HSE06 hybrid DFT predicts that a complex of hafnium at the aluminum position and gallium at the aluminum position (Hf(Al)–Ga(Al)) in θ-alumina (charge 0, spin 1/2, on the Al site with 4 O at a mean 1.77 Å and the Al site with 6 O at a mean 1.93 Å, about C1 symmetry, nucleus: Al with 6 O at 1.83 to 2.00 Å, 3.06 Å from the atom with the most spin) (remark: this charge is never the stable one; the isotropic part lacks core polarization) has a ²⁷Al Fermi contact coupling A_iso of 49.3 MHz and a ²⁷Al dipolar hyperfine coupling b (A_∥ = a_iso + 2b) of 1.51 MHz.
HSE06 hybrid DFT gives platinum at the aluminum position (Pt(Al)) in wurtzite aluminum nitride (charge 0, spin 3/2, about C3v symmetry, nucleus: Al with 4 N at 1.87 to 1.89 Å, 3.1 Å from the atom with the most spin, mean of 3 alike) (remark: the isotropic part lacks core polarization) a ²⁷Al Fermi contact coupling A_iso of 0.67 MHz and a ²⁷Al dipolar hyperfine coupling b (A_∥ = a_iso + 2b) of 0.48 MHz.